When an ordered monolayer of the phosphonic acid C12H24F3O3P (R-PO(OH)2 → RPO3H* + ½ H2, R = 12,12,12-trifluorododecyl) on bare Au(111) substrate (packing density 4.58 molecules/nm², 1 per supercell) is calculated with rev-vdW-DF2 (remark: this kind of calculation missed its lab check; without the herringbone reconstruction), the monolayer thickness (top atom of the uncoated surface to top atom of the molecules, excluding H) is 16.7 angstrom. We ran rev-vdW-DF2 on an ordered monolayer of the phosphonic acid C12H27O3P (R-PO(OH)2 → RPO3H* + ½ H2, R = dodecyl) on bare Ni(111) substrate (packing density 4.81 molecules/nm², 1 per supercell) (remark: this kind of calculation missed its lab check) and found that its monolayer thickness (top atom of the uncoated surface to top atom of the molecules, excluding H) is 17.5 angstrom. We ran rev-vdW-DF2 on an ordered monolayer of the phosphonic acid C12H27O3P (R-PO(OH)2 → RPO3H* + ½ H2, R = dodecyl) on bare Pt(111) substrate (packing density 4.28 molecules/nm², 2 per supercell) (remark: this kind of calculation missed its lab check) and found that its monolayer thickness (top atom of the uncoated surface to top atom of the molecules, excluding H) is 14.4 angstrom. We ran rev-vdW-DF2 on an ordered monolayer of the carboxylic acid C13H23F3O2 (R-COOH → RCOO* + ½ H2, R = 12,12,12-trifluorododecyl) on bare Al(111) (3.63 molecules per nm², 1 per cell) (remark: this kind of calculation missed its lab check) and found that its monolayer thickness (top atom of the uncoated surface to top atom of the molecules, excluding H) is 14.3 angstrom. We ran rev-vdW-DF2 on an ordered monolayer of the phosphonic acid C4H11O3P (R-PO(OH)2 → RPO3H* + ½ H2, R = butyl) on bare TiC(100) (4.29 molecules per nm², 2 per cell) (remark: this kind of calculation missed its lab check) and found that its monolayer thickness (top atom of the uncoated surface to top atom of the molecules, excluding H) is 7.2 angstrom. We ran rev-vdW-DF2 on an ordered monolayer of the amine C6H7N (R-NH2 → RNH2*, R = phenyl) on bare CoSi2(111), ending in a Si-Co-Si trilayer (packing density 4.1 molecules/nm², 2 per supercell) (remark: this kind of calculation missed its lab check; not every molecule is bonded to the surface) and found that its monolayer thickness (top atom of the uncoated surface to top atom of the molecules, excluding H) is 5.8 angstrom. We ran rev-vdW-DF2 on an ordered monolayer of the carboxylic acid C13H26O2 (R-COOH → RCOO* + H*, R = dodecyl, H* on a surface anion) on bare AlN(10-10) (4.32 molecules per nm², 2 per cell) (remark: this kind of calculation missed its lab check) and found that its monolayer thickness (top atom of the uncoated surface to top atom of the molecules, excluding H) is 14.9 angstrom. We ran rev-vdW-DF2 on an ordered monolayer of the carboxylic acid C13H23F3O2 (R-COOH → RCOO* + H*, R = 12,12,12-trifluorododecyl, H* on a surface anion) on bare anatase TiO2(101) (3.88 molecules per nm², 3 per cell) (remark: this kind of calculation missed its lab check; protons moved, so the layer isn't quite the equation's product) and found that its monolayer thickness (top atom of the uncoated surface to top atom of the molecules, excluding H) is 13.6 angstrom. When an ordered monolayer of the alcohol C8H18O (R-OH → RO* + ½ H2, R = octyl) on bare Ag(111) substrate (packing density 4.63 molecules/nm², 1 per supercell) is calculated with rev-vdW-DF2 (remark: this kind of calculation missed its lab check), the monolayer thickness (top atom of the uncoated surface to top atom of the molecules, excluding H) is 9.7 angstrom. When an ordered monolayer of the phosphonic acid C18H39O3P (R-PO(OH)2 → RPO3H* + ½ H2, R = octadecyl) on bare Ru(0001) (4.54 molecules per nm², 2 per cell) is calculated with rev-vdW-DF2 (remark: this kind of calculation missed its lab check), the monolayer thickness (top atom of the uncoated surface to top atom of the molecules, excluding H) is 20.7 angstrom. We ran rev-vdW-DF2 on an ordered monolayer of the phosphonic acid C6H7O3P (R-PO(OH)2 → RPO3H* + H*, R = phenyl, H* on a surface anion) on bare tetragonal SrTiO3(001), TiO2-ended (packing density 2.2 molecules/nm², 2 per supercell) (remark: this kind of calculation missed its lab check) and found that its monolayer thickness (top atom of the uncoated surface to top atom of the molecules, excluding H) is 6.9 angstrom. When an ordered monolayer of the phosphonic acid C18H39O3P (R-PO(OH)2 → RPO3H* + ½ H2, R = octadecyl) on bare Ti(0001) substrate (packing density 4.49 molecules/nm², 1 per supercell) is calculated with rev-vdW-DF2 (remark: this kind of calculation missed its lab check; r2SCAN+rVV10's magnetism here may be an artefact; without spin, though the layer may be magnetic), the monolayer thickness (top atom of the uncoated surface to top atom of the molecules, excluding H) is 21.0 angstrom.